First-principles data

Crystal; Space group; Method; Griffith fracture toughness (RPA) [MPa √m]
half-Heusler LiZnP; -; derived from r2SCAN, and from the RPA on the lowest face (on RPBE's orbitals, with r2SCAN's relaxation); 0.448
Sc2SiTe; R-3m, no. 166; derived from r2SCAN, and from the RPA on the lowest face (on RPBE's orbitals, with r2SCAN's relaxation); 0.42
alpha-NaAlO2; -; derived from r2SCAN, and from the RPA on the lowest face (on RPBE's orbitals, with r2SCAN's relaxation); 0.665
delafossite CuAlO2; R-3m, no. 166; derived from r2SCAN, and from the RPA on the lowest face (on RPBE's orbitals, with r2SCAN's relaxation); 0.701
hexagonal GaP; -; derived from r2SCAN, and from the RPA on the lowest face (on RPBE's orbitals, with r2SCAN's relaxation); 0.513
TlO(OH); Pmn21, no. 31; derived from r2SCAN, and from the RPA on the lowest face (on RPBE's orbitals, with r2SCAN's relaxation); 0.367